Within HSE06 (partly with r2SCAN force constants) + T-matrix and Boltzmann transport, a La-for-Si substitution in 4H-silicon carbide (4H structure, k site of the Si sublattice, defect charge -1, 1e20 defects per cm³, phonon-carrier scattering excluded) (remark: the same calculation in r2SCAN missed its lab check on dopants that give free carriers; from a small supercell, whose images affect the defect strongly) is found to have an average mass-only phonon-defect scattering rate at 2 THz of 1.5 ns⁻¹, an average mass-only phonon-defect scattering rate at 3 THz of 13 ns⁻¹, an average mass-only phonon-defect scattering rate at 4 THz of 120 ns⁻¹, an average mass-only phonon-defect scattering rate at 6 THz of 230 ns⁻¹, an average mass-only phonon-defect scattering rate at 8 THz of 70 ns⁻¹ and an average mass-only phonon-defect scattering rate at 12 THz of 66 ns⁻¹.